## underdense amorphous InGaZnO4 of density 5.53 g/cm³, H atom (of a hydroxyl; nearest O at 0.978 and 2.30 Å; its O has In at 2.13 Å (which has 4 O), In at 2.25 Å (6 O), In at 2.40 Å (6 O)) at an O vacancy holding two H (charge +2; as one H on metal and a hydroxyl; the missing O was bonded to 2 In and 2 Zn; nearest metals In at 1.9 Å, In at 2.1 Å, Zn at 2.4 Å, Zn at 3.1 Å and Ga at 3.6 Å)
HSE06 on r²SCAN geometries results
remark: such values missed their lab check, which had only other elements; a learned potential made the glass
²H quadrupolar coupling constant (C_Q): 0.263 MHz
ηQ: 0.04

## amorphous In-Zn oxide (In:Zn = 1:5), H atom (neighbours Zn at 1.58 Å (which has 3 O), Zn at 1.90 Å (4 O); nearest O at 2.49 and 2.51 Å) at interstitial H (charge -1; as H on metal; nearest metals Zn at 1.6 Å, Zn at 1.9 Å, Zn at 2.4 Å, Zn at 2.4 Å and Zn at 2.9 Å)
HSE06 on r²SCAN geometries results
remark: such values missed their lab check, which had only other elements; a learned potential made the glass; usually not the lowest form at this charge
²H quadrupolar coupling constant (C_Q): 0.066 MHz
ηQ: 0.20